DFT results

L12 Pd3Ti, +3% uniaxial strain along [111] by PBEsol (remark: without LO-TO splitting) → highest-frequency Γ mode without LO–TO splitting 230 cm^-1
ReNb3S8 [R3m] by vdW-DF3-opt2 (remark: doubtful: the gap is so narrow that the bands may be inverted) → average electron effective mass 1.35 m_e
In3AlP3Sb [Pmm2] by optB88-vdW → cell volume per atom 27.6 Å³ per atom
V4C3 [C2/m] by r2SCAN-L → density of electronic states g(E) within roughly 0.2 eV on either side of the Fermi level 0.597 states/eV per atom